We ran r2SCAN on ScPS (space group Pnma) and found that its net moment is 0.00 μB/atom.